According to DFT-PBE, Ag₃Zn₃CdSn in Pmm2, #25 (+1.6% biaxial strain parallel to (100)) (remark: doubtful) has a strain energy per atom of 3.482 meV per atom. According to PBEsol+D3(BJ), Cs2Zn2Cl3Br3 in P-6m2 (+1.2% biaxial strain in the (10-10) plane) has a strain energy per atom of 1.133 meV per atom and a ⟨σ∥⟩ (tension positive) of 0.530 GPa. At the PET-OMat-S+D3(BJ) (machine-learned potential) level, Ta₃SbO₁₀ in Pm, #6 (uniaxial strain ε = +2.25% along [010]) shows a strain energy per atom of 12.94 meV per atom and an axial stress under uniaxial loading (tensile positive) of 13.23 GPa. At the DFT (LDA) level, corundum-type Ti₂O₃ (-0.5% biaxial strain parallel to (10-10)) shows a strain energy per atom of 0.529 meV per atom and a ⟨σ∥⟩ (tension positive) of -1.814 GPa. At the MACE-MPA-0 (machine-learned potential) level, TiSi in Cmmm (-3.6% uniaxial strain along [001]) shows a strain energy per atom of 7.664 meV per atom and an axial stress under uniaxial loading (tensile positive) of -4.620 GPa. At the DFT (LDA) level, GaAlP₂ in R3m, #160 (+3.6% (0001) biaxial strain, out-of-plane dimension fixed) shows a strain energy per atom of 33.05 meV per atom and a ⟨σ∥⟩ (tension positive) of 6.836 GPa. At the SevenNet-0 (machine-learned potential) level, LaScTa₂O₈ in Cm, #8 (uniaxial strain ε = +1.5% along [001]) shows a strain energy per atom of 1.200 meV per atom and an axial stress under uniaxial loading (tensile positive) of 1.828 GPa. According to PET-MAD-S 1.6 (machine-learned potential), VW7N8 in P3m1 (+0.75% uniaxial strain along [0001]) has a strain energy per atom of 0.783 meV per atom and an axial stress under uniaxial loading (tensile positive) of 3.536 GPa. At the PET-MAD-S 1.6 (machine-learned potential) level, YSc₂InN₄ in I4/mmm, #139 (uniaxial strain ε = +0.75% along [100]) shows a strain energy per atom of 0.594 meV per atom and an axial stress under uniaxial loading (tensile positive) of 2.012 GPa. At the PET-OMAD-S (machine-learned potential) level, Ag₂In in Pmm2, #25 (+2.4% (100) biaxial strain, out-of-plane dimension fixed) shows a strain energy per atom of 10.07 meV per atom and a ⟨σ∥⟩ (tension positive) of 3.292 GPa. At the PET-OMat-S (machine-learned potential) level, Mn2PdZn in P4/mmm (+2.4% biaxial strain in the (001) plane, other dimensions held) (remark: not the ground state) shows a strain energy per atom of 10.91 meV per atom and a ⟨σ∥⟩ (tension positive) of 4.620 GPa. At the DFT-PBE level, cubic WO₃ (uniaxial strain ε = -1% along [110]) shows a strain energy per atom of 1.017 meV per atom and an axial stress under uniaxial loading (tensile positive) of -2.276 GPa. At the DFT-PBEsol level, orthorhombic perovskite BaTiO₃ (uniaxial strain ∥ [001]: +1.5%, transverse dimensions constant) shows a strain energy per atom of 1.566 meV per atom and an axial stress under uniaxial loading (tensile positive) of 2.932 GPa. At the CHGNet 0.3.0+D3(BJ) (machine-learned potential) level, WSeS in P-6m2 (+2.4% biaxial strain in the (0001) plane) shows a strain energy per atom of 14.69 meV per atom and a ⟨σ∥⟩ (tension positive) of 5.404 GPa. According to vdW-DF-C09, Hf₂ZrSSe₅ in P3m1, #156 (+1.6% biaxial strain parallel to (0001)) has a strain energy per atom of 5.682 meV per atom and a ⟨σ∥⟩ (tension positive) of 2.248 GPa. According to PET-OMAD-S (machine-learned potential), a nanosheet of WMoS₂Te₂ (+2% equibiaxial in-plane strain) has a strain energy per atom of 9.041 meV per atom and an average in-plane stress (tensile positive) of 2.208 N/m.